Mn₃CaCl₈ (space group R-3m, rhombohedral), temp. 300 K
functional: r²SCAN+U+rVV10
lattice component of thermal conductivity (κl): 2.4 W/(m·K)
isotopically pure lattice thermal conductivity: 2.4 W/(m·K)
lattice thermal conductivity κL for 100 nm grains: 1.9 W/(m·K)
lattice contribution to the thermal diffusivity: 1.5 mm²/s
constant-volume heat capacity: 1.62 MJ/(m³ K)
specific-heat-weighted anharmonic phonon linewidth in percent of frequency: 3.5

3R-molybdenum disulfide, temp. 300 K
functional: r²SCAN+rVV10
lattice component of thermal conductivity (κl): 68 W/(m·K)
isotopically pure lattice thermal conductivity: 80 W/(m·K)
lattice thermal conductivity κL for 100 nm grains: 27 W/(m·K)
lattice contribution to the thermal diffusivity: 35 mm²/s
constant-volume heat capacity: 1.92 MJ/(m³ K)
specific-heat-weighted anharmonic phonon linewidth in percent of frequency: 0.20
experiment: MoS2 (P63/mmc): thermal conductivity 50 W/(m K) (multilayer, approximate)